DFT results

TiTeSe [P-3m1] was studied in r2SCAN+rVV10, where its magnetization M equals 0.00 Bohr magnetons per atom.
Within r²SCAN, trigonal Hf<sub>9</sub>Ca<sub>4</sub>Li<sub>2</sub>N<sub>14</sub> [P-3m1, no. 164] is found to have a magnetization M of 0.00 Bohr magnetons per atom.
Within r²SCAN, CdZn(SCN)4 [C2] is found to have a magnetization M of 0.00 Bohr magnetons per atom.
Within r2SCAN+rVV10, monoclinic TlZnMoO<sub>5</sub>H [P2<sub>1</sub>/c, no. 14] is found to have a magnetization M of 0.00 Bohr magnetons per atom.
Within r2SCAN+rVV10, Li7AuN2 [Cmmm] is found to have a magnetization M of 0.00 Bohr magnetons per atom.
half-Heusler FeVSb was studied in r²SCAN, where its magnetization M equals 0.00 Bohr magnetons per atom.
tetragonal Sb<sub>2</sub>OS<sub>2</sub> [P4/nmm, no. 129] was studied in optB86b-vdW, where its magnetization M equals 0.00 Bohr magnetons per atom.
NbO2I2 [P-1] was studied in r2SCAN+D4, where its magnetization M equals 0.00 Bohr magnetons per atom.